Compound	Symmetry	System	Method	Remark	Result
amorphous phase of In-Ga-Zn-O with 1:4:1 cation stoichiometry	-	O atom (bonded to 2 Ga and 1 Zn at 1.84 to 1.93 Å), quenched sample no. 4, free of defects	r2SCAN with semicore states	such values missed their lab check; a learned potential made the glass	¹⁷O NMR quadrupolar coupling parameter C_Q 5.14 MHz
monoclinic hafnium oxide	-	Ba-F pair (Ba_Hf–F_O), charge 0, spin 1/2, on the O site with 3 Hf at a mean 2.08 Å, about C1 symmetry, nucleus: Hf with 7 O at 2.00 to 2.76 Å, 2.76 Å from the atom with the most spin	HSE	this charge is never the stable one; the isotropic part lacks core polarization	¹⁷⁷Hf principal hyperfine coupling constant (smallest in magnitude) -14.6 MHz; intermediate-magnitude principal value of the ¹⁷⁷Hf hyperfine tensor -15.5 MHz; largest-magnitude principal value of the ¹⁷⁷Hf hyperfine tensor -15.7 MHz
amorphous Ga-Zn-O with Ga:Zn = 1:2	-	metal atom (of those within 4 Å) whose 1s level changes most at an O vacancy (charge +2)	HSE06 on r2SCAN geometries	such values missed their lab check; a learned potential made the glass; some sites include a lasting rearrangement of the glass	average absolute value of e²qQ/h (C_Q) for ⁷¹Ga at 6 such sites occupied by gallium 43.1 MHz; lowest gallium-71 quadrupolar coupling magnitude C_Q across 6 sites where the atom is gallium 14.0 MHz; largest magnitude of the ⁷¹Ga quadrupole coupling constant C_Q over 6 sites where the metal is Ga 69.5 MHz; std. dev. (1σ) of abs(C_Q) for ⁷¹Ga over 6 sites where the atom is Ga 27.3 MHz; mean absolute ⁷¹Ga quadrupolar coupling constant C_Q for the 3 GaO_3 sites 67.7 MHz; mean absolute ⁷¹Ga quadrupolar coupling constant C_Q for the 3 GaO_4 sites 18.5 MHz
non-polar Pbcn phase of Hf0.5Zr0.5O2 with 6.25% of the cations replaced by Y and 6.25% by Ta	-	coherent with the (001) plane of the polar phase at -2% biaxial strain, in its own most stable orientation, one SQS supercell (Hf14Zr14Y2Ta2O64)	r2SCAN+rVV10	-	ECN of Y 5.9; average first-shell bond length of Y 2.220 Å; ECN of Hf 5.7; average first-shell bond length of Hf 2.074 Å; ECN of Zr 5.7; average first-shell bond length of Zr 2.089 Å
titanium trialuminide	I4/mmm, tetragonal	antisite mixing between the sublattices, D0₂₂, LRO parameter 0.00 on a scale from 0 (random) to 1 (ordered), ferromagnetic initial moments	r2SCAN on PBEsol geometries	a cell changed shape, which a film might not allow; this functional tends to overestimate metals' moments; relaxed without spin	DOS at EF 0.57 states/(eV atom); energy per atom relative to the perfect crystal 0.228 eV/atom
α-cristobalite SiO2(101) slab bearing 4.9 single silanols (≡Si-OH) per square nanometer of surface	-	band of the antisymmetric C-H stretch of CH3 bonded to Ga (4 modes per cell) at the reacting site after the step Hf-O-H* + GaMe3 → Hf-O-GaMe2* + CH4 (earlier: HfCl4 binds at O-H and loses Cl as HCl, then H2O replaces the grafted group's Cl with OH, releasing HCl (three times)), in-plane cell area of 1.6 nm²	r2SCAN+rVV10	such values missed their lab check in r2SCAN+rVV10; the product may have lower forms	ν̃_harm of the band's lowest-wavenumber component 3101 1/cm; max. harmonic freq. in the band 3117 1/cm
amorphous In-Ga-Zn oxide (In:Ga:Zn = 3:1:1)	-	O atom (bonded to 3 In and 1 Zn; 3.69 Å from the defect) at an O vacancy with one H 3.6 Å away (charge -1; as H on metal; the missing O was bonded to 2 In and 1 Zn; the metals nearest to the vacant site are In at 1.6 Å, In at 2.1 Å, In at 2.2 Å, Zn at 2.6 Å and Zn at 3.1 Å)	HSE06 on r2SCAN geometries	such values missed their lab check; a learned potential made the glass; it may ionize in a larger cell; metals trap two of the electrons, and in HSE06 such forms are almost never as stable as charge +1	¹⁷O NMR quadrupolar coupling parameter C_Q 3.22 MHz
breaking of the Si-N bond by H2PO4⁻(aq) in SiN_x modeled as the cluster Si(NHSiH3)(OH)2-NHSiH3	-	3 additional explicit waters, etchant concentration 1 mol/L, associative mechanism, alternative to the lowest-energy path located	ωB97M-V/SMD//B3LYP-D4	this method missed its lab check; ωB97M-V's Si-N barriers are far below those from measured etch rates	Gibbs energy of activation at 25 °C taken as the largest increase from the reactants or any preceding minimum 56.7 kJ mol⁻¹
chd* → cyclo[CH2CHCHCHCHCH]* + H* on Ru(0001) with 5.9 Cl nm⁻² preadsorbed	-	1.02 nm² cell, chd: 1,3-cyclohexadiene	rev-vdW-DF2	this method missed its lab check on clean surfaces' barriers; any barrier to entering the layer is left out	transition-state energy relative to the gas-phase reactant -0.99 eV
bare monoclinic ZrO2(-111)	-	etch step *ZrBr + HBr(g) → *ZrBr-Br + H (on 1 O), where Br is shared with Zr (HBr splitting its H-Br bond; once the site has reacted with 1 HBr), 1.33 nm² cell	rev-vdW-DF2//r2SCAN+rVV10	not checked against measurements	adsorption energy of the unreacted molecule (negative = exothermic) -0.64 eV
aqueous cleavage of the Zn-O bond of Zn(OH)(H2O)2-OIn(OH)2(H2O) (a cluster model of an oxide of In, Ga, Zn or Sn, such as IGZO or ITO) by acid hydrolysis with H3O⁺	-	hydrolysis reaction, 3 additional explicit waters, etchant concentration 1 mol/L	ωB97M-V/SMD//B3LYP-D4	this method missed its lab check; includes the metal's uptake of water; the metal may hold too few waters; forms with a further bridge, which can be much lower, were left out	electronic energy ΔE of the product complex referenced to the free reactants -104.1 kJ mol⁻¹
clean Cu(100)	-	surface Cu atom (bonded to 8 Cu, and to O of the adsorbate; 0.1 Å above the adsorbate-free surface's top heavy atom) beside intact adsorbed H2O, coverage 0.99 × 10¹⁴ cm⁻²	r2SCAN ΔSCF on r2SCAN+rVV10 geometries	-	Cu 2p3/2 core-level binding energy relative to EF (calibrated against one experimental peak) 932.33 eV; Cu 2p3/2 BE shift from the substrate signal -0.47 eV; initial-state contribution to the Cu 2p3/2 core-level shift relative to the substrate peak -0.67 eV; final-state term of ΔEB(Cu 2p3/2) relative to the substrate peak 0.20 eV
clean InAs(110)	-	C atom (in CH3; bonded to 3 H, and to In of the surface) of the adsorbed product of the step InMe3 → InMe2* + Me*, coverage 0.64 × 10¹⁴ cm⁻²	HSE06 ΔSCF on r2SCAN+rVV10 geometries	its lab check passed, but had no case like this; the product may have lower forms	C 1s core ionization energy (relative to the vacuum level of the surface with no adsorbate, calibrated using one experimental peak) 287.76 eV
a 4-atom Mg cluster on β-Si3N4(10-10) with 4.5 NH2 and 4.5 NH per nm²	-	lowest form found, unreacted with the surface	r2SCAN+rVV10	this method missed its lab check	−E_form per atom of the adsorbed cluster, relative to isolated adatoms (positive = stable) 0.53 eV; energy to remove one atom from the cluster as an isolated adatom 0.97 eV; E_form per atom (vs. bulk metal) 0.93 eV; binding energy per atom relative to free atoms (positive = bound) 0.89 eV; splitting energy into 2-atom + 2-atom adsorbed clusters 1.56 eV
amorphous InGaZnO4 with a low mass density of 5.24 g cm⁻³	-	O atom (bonded to 1 In, 1 Ga and 1 Zn; 2.97 Å from the defect) at an O vacancy with one H 2.8 Å away (charge -1; as H on metal; the missing O was bonded to 2 Ga and 2 Zn; the metals nearest to the vacant site are Ga at 1.5 Å, Ga at 1.6 Å, Zn at 2.5 Å, Zn at 2.8 Å and Ga at 3.6 Å)	r²SCAN	not checked against measurements; a learned potential made the glass; metals trap two of the electrons, and in HSE06 such forms are almost never as stable as charge +1; without the cell's charged background, about 0.2 eV higher per unit of positive charge; with the core hole its sign may differ	initial-state O 1s core-level binding energy shift relative to the O average in the defect-free film -0.76 eV; initial-state ΔBE(O 1s) vs. the same atom without the defect -0.42 eV
B interstitial in a-TiN	-	relaxed from the largest voids, site-averaged	r²SCAN	this method missed its lab check; a learned potential made the glass; some hops don't start from their lowest state; an estimate, as the glass settled further at some sites; single hops understate the barrier to diffusion	solution energy at the saddle point of the lowest-barrier hop, relative to bulk B 1.68 eV
Sn(NMe2)4 adsorbed on a free monolayer of h-BN	-	intact molecule, surface coverage 0.74 nm^-2	ωB97M-V//r2SCAN+rVV10	not checked against measurements	electronic adsorption energy ΔE_ads, exothermic negative -0.80 eV
reaction Ta(NH3)Cp(CO)* → Ta(NH3)(Cp)* + CO* on N-terminated ε-TaN(10-11)	-	-	optB88-vdW//rev-vdW-DF2	the same calculation in rev-vdW-DF2 missed its lab check	energy barrier for the surface reaction from the adsorbed initial state 0.72 eV
a single P adatom on Al(100)	-	-	transition-state theory on PBEsol with r2SCAN+rVV10's prefactor	the same calculation in r2SCAN+rVV10 missed its lab check on barriers	surface-diffusion hop rate per path, lowest-barrier direction, 25 °C 0.00093 s⁻¹; surface-diffusion hop rate per path, lowest-barrier direction, 100 °C 1.3 s⁻¹; surface-diffusion hop rate per path, lowest-barrier direction, 250 °C 4800 s⁻¹; surface-diffusion hop rate per path, lowest-barrier direction, 400 °C 450000 s⁻¹
single Zn adatom at a densely packed step edge of Ni(100)	-	-	transition-state theory on RPBE	the same calculation in r2SCAN+rVV10 missed its lab check on barriers	interlayer mass-transport rate per path, hopping mechanism, downward, at 25 °C 53000 s⁻¹; interlayer mass-transport rate per path, hopping mechanism, downward, at 100 °C 2.1e+06 s⁻¹; interlayer mass-transport rate per path, hopping mechanism, downward, at 250 °C 1.3e+08 s⁻¹; interlayer mass-transport rate per path, hopping mechanism, downward, at 400 °C 1.4e+09 s⁻¹
extra Ni atom in organosilicate glass (SiCOH) whose bridges are one-quarter CH2	-	mean of per-cell minimum-energy sites	PBEsol on r2SCAN geometries	not checked against measurements; the glass is a bond-switching model	(+1/0) donor level above the valence band 1.93 eV; (0/−1) acceptor level above the valence band 4.24 eV
substitutional Ta on the W sublattice at the (211) twin boundary in C11b WSi2	-	A = 0.85 nm² per solute	RPBE	not checked against measurements	energy change on moving the solute from a substitutional site in bulk WSi2 to the most stable segregation site -0.23 eV
fluorinated α-Al2O3(0001) with 5.1 singly coordinated and 5.1 bridging F per nm²	-	recoil ejection of AlF from the surface, 33.07 eV recoil along the outward surface normal applied to AlF as a unit, bridging ligands included, 5 Al-O and 2 F-Al surface bonds, Al 3.24 Å beneath the topmost atom, 1.37 nm² supercell, T = 0 K, single MD trajectory, fragment taken as the kicked atoms with any ligands carried along, less any that detached	r2SCAN molecular dynamics	-	peak force opposing the fragment's departure 7.61 eV/Å; height gained by the departing fragment at the maximum pull-back force 0.62 Å
GaF3(01-12) + 1 GaF3 unit	-	reaction Ga(OCH3)* + F* + Si(CH3)3(OCH3)(g) → Ga(OCH3)2* + SiF(CH3)3(g) at the added Ga atom (originally bonded to 6 F), surface area of 2.01 nm² per cell	ωB97M-V//r2SCAN+rVV10	not checked against measurements; a state may be metastable	ΔE_uptake of the ligand -0.75 eV